SnSSe (P3m1), neutral V_S defect (site 2 of 2), 24-atom supercell, elemental reference states / PET-MAD-S 1.6 (machine-learned potential) (remark: doubtful: it includes the strain energy of another functional's geometry) / defect formation enthalpy ΔHf: 1.7 eV
ilmenite CdSnO3 (R-3), (0001) surface, 10.0 Å film / PBE+D3 / theoretical Eg: 1.7 eV; vs measured: bulk CdSnO3 (ilmenite, R-3): band gap = 3.07 eV
InAl₂AsSb₂ (Cm), (0 1 0) slab, thickness t = 6.6 Å / r²SCAN / CBM depth below vacuum: 4.7 eV
defect chalcopyrite CdGa₂Se₄ (I-4) / PBE+D3 (remark: doubtful: it includes the strain energy of another functional's geometry) / enthalpy of formation: -0.6 eV atom⁻¹
PbCdTe₂ (R3m) / PBE+D3(BJ) (remark: without LO-TO splitting) / maximum zone-center phonon frequency (no LO-TO splitting): 170 cm^-1
PdNi2 (Immm) / PET-OMat-S (machine-learned potential) / volume: 12 Å³ per atom
Si₂CGe (R3m), (11-20) slab, thickness t = 6.7 Å / RPBE (remark: doubtful: the cells may differ in a second way, such as a distortion that only some of them made, so their differences needn't come from the stated change) / N(EF): 0.303 states/eV per atom
LaYAlGaO₆ (R3), Cd_Al defect, substituted fraction x = 1/4 / GGA-PBE / net μ_spin per cell: 0.928 μB / maximum spin magnetic moment on a single atom: 0.070 μB
NiAs-type CrTe, (10-10) slab, thickness t = 3.5 Å / GGA-PBEsol / net magnetic moment μ: 2.0 μB per atom
CuGaAl (F-43m) / PET-OMat-S (machine-learned potential) / lowest zone-center optical phonon frequency (negative if imaginary): 178.3 cm^-1
TiWRu2 (P4/mmm), (110) surface, 8.4 Å film / GGA-PBEsol / mean distance to the closest neighbouring atom: 2.582 Å / film thickness t from the outermost nuclear positions: 6.673 Å / shortest nearest-neighbor distance: 2.542 Å
Si₅C₂Ge₃ (C2), Bi_Ge defect (site 1 of 2), substituted fraction x = 1/9 / GGA-PBE / length of lattice vector a: 11.45 Å / b lattice parameter: 5.233 Å / c-axis length: 8.107 Å / average of the 2 shortest interatomic distances from the doping site: 2.408 Å / relative variation of the volume per atom: 2.822 %